DFT results

Ca2 O3 V1 in P-3m1, temperature: 300, mass of: V, mass: 180.0; Boltzmann equation in r2SCAN+U, with V's mass set to 180 (remark: without scattering by spins); r2SCAN+U phonon thermal conductivity in the b direction at 300 K from the Boltzmann transport equation with one element's atomic mass changed: 19.16 W/(m K); c-axis lattice thermal conductivity at 300 K from the Boltzmann transport equation in r2SCAN+U with the atomic mass of one element modified: 12.57 W/(m K)
Y2CSe in R-3m, temperature: 600, bands: hse06; Boltzmann transport at a constant relaxation time (r2SCAN's bands fitted to HSE06's, with spin-orbit coupling); S (undoped, T = 600 K): -149 uV/K